Simulation summary

| Crystal | Space group | Method | ΔHf [eV atom⁻¹] |
|---|---|---|---|
| Ag8CuMg15Ga7TiS32 | P1 | r²SCANh | -1.16 |
| Zr3Ta8C7 | P-3m1 | DFT (r2SCAN) | -0.80 |